DFT results

SCAN predicts that P_Se in antifluorite disodium selenide (Fm-3m, #225) (site fraction 1/8) has a calculated largest energy gap near the Fermi level of 1.816 eV and a calculated occupied-unoccupied gap of 0.000 eV.

GGA-PBEsol predicts that C_Si (next to 4 Mo, 2 Si and 4 Ti) in monoclinic Ti4Mo2Si5 (C2/c, #15) (site fraction 1/20) has a density of states within about 0.4 eV of the Fermi energy of 0.518 states/eV per atom.